Calculations on the (010) surface of TaNbW2O8 (Cmm2) (7.0 Å film) with r2SCAN yield a DOS near EF (about ±0.2 eV) of 0.449 states/eV per atom.

With AM05, we obtain for a thin (111)-oriented layer of NbZn3 (roughly 9 Å in thickness, outermost Zn sites occupied by Cd) a DOS near EF (about ±0.2 eV) of 0.706 states/eV per atom.

Calculations on the (11-20) surface plane of Sr2N (R-3m) (5.7 Å thin film) with PBE yield a DOS near EF (about ±0.2 eV) of 0.634 states/eV per atom.

With r2SCAN, we obtain for the (101) surface plane of Ni2B (I4/mcm) (4.8 Å thin film) a DOS near EF (about ±0.2 eV) of 0.475 states/eV per atom.

With r2SCAN, we obtain for the (010) surface of Ir3Rh (C2/m) (6.8 Å film) a DOS near EF (about ±0.2 eV) of 1.487 states/eV per atom.

Calculations on the (100) surface plane of CsFe2SiAs (I4mm) (7.3 Å thin film) with PBE yield a DOS near EF (about ±0.2 eV) of 0.755 states/eV per atom, a spin polarization near the Fermi level of -39.63 % and a largest local magnetic moment (spin contribution) of 2.462 μ_B.

With WC, we obtain for the (100) surface of NiSi (Pmmn) (9.0 Å film) a DOS near EF (about ±0.2 eV) of 0.392 states/eV per atom.

Calculations on NbMoAs2 (Imm2) with PBE yield a DOS near EF (about ±0.2 eV) of 0.489 states/eV per atom and a Fermi-surface average of vF of 4.188 10⁵ m/s.